At the PBEsol level, trigonal ordered Zn0.25Cd0.75Te (P3m1, No. 156) shows a hole mass (harmonic mean over directions) of 0.170 m_e, a shear modulus (Hill average) of 15.17 GPa, a Young's modulus (Hill average) of 40.66 GPa, an elastic constant C11 of 62.59 GPa and an elastic constant C12 of 33.60 GPa. According to r2SCAN, monoclinic ordered Sn0.5Si0.5SSe (C2, No. 5) has a hole mass (harmonic mean over directions) of 0.795 m_e. At the r2SCAN level, CsRb2Cl3 (P-3m1) (remark: doubtful) shows a hole mass (harmonic mean over directions) of 1.875 m_e. According to r2SCAN, AgTlTe (Cmcm) has a hole mass (harmonic mean over directions) of 0.396 m_e and an energy relative to the Pnma structure of 12.57 meV/atom. According to PBEsol, SrGaPO (P3m1) has a hole mass (harmonic mean over directions) of 0.253 m_e, a shear modulus (Hill average) of 39.72 GPa, a Young's modulus (Hill average) of 101.0 GPa, an elastic constant C11 of 145.7 GPa and an elastic constant C12 of 48.69 GPa. According to mBEEF, SrPbHg2O2S2 (P3m1) (remark: doubtful) has a hole mass (harmonic mean over directions) of 0.754 m_e. According to r²SCAN-L, rhombohedral Ti2Fe3P2 (R3m, No. 160) has a hole mass (harmonic mean over directions) of 0.618 m_e. At the vdW-DF2 level, rhombohedral Na3Ag3Sb2 (R-3m, No. 166) shows a hole mass (harmonic mean over directions) of 0.370 m_e, a shear modulus (Hill average) of 7.75 GPa, a Young's modulus (Hill average) of 20.91 GPa, an elastic constant C11 of 42.96 GPa and an elastic constant C12 of 15.44 GPa. According to PBEsol, hexagonal ordered YCl1.5I1.5 (P-6, No. 174) has a hole mass (harmonic mean over directions) of 0.574 m_e. According to r²SCAN+D3(BJ)-ATM, hexagonal CaGaAsO (P63mc, No. 186) has a hole mass (harmonic mean over directions) of 0.238 m_e. According to HSE06, cubic AlVO4 (F-43m, No. 216) (remark: doubtful) has a hole mass (harmonic mean over directions) of 1.724 m_e. According to PBEsol, rhombohedral YInSe2 (R-3m, No. 166) has a hole mass (harmonic mean over directions) of 0.187 m_e, a shear modulus (Hill average) of 25.36 GPa, a Young's modulus (Hill average) of 63.46 GPa, an elastic constant C11 of 74.23 GPa and an elastic constant C12 of 19.91 GPa. At the PBEsol level, ZnAl2Se3S (Cm) (remark: doubtful) shows a hole mass (harmonic mean over directions) of 0.731 m_e. According to HSE06, Cs2OsO2Cl4 (C2/m) (remark: doubtful) has a hole mass (harmonic mean over directions) of 4.642 m_e. At the PBEsol+D3 level, tetragonal ordered Rb1.5K0.5Se (P-4m2, No. 115) shows a hole mass (harmonic mean over directions) of 2.250 m_e. At the GLLB-SC level, HgCd2Zn3Te6 (P3m1) shows a hole mass (harmonic mean over directions) of 0.180 m_e.